First-principles data

PBE predicts that the (010) surface of VWSi4 (Cmmm) (11.7 Å film) has a work function φ of 4.40 eV.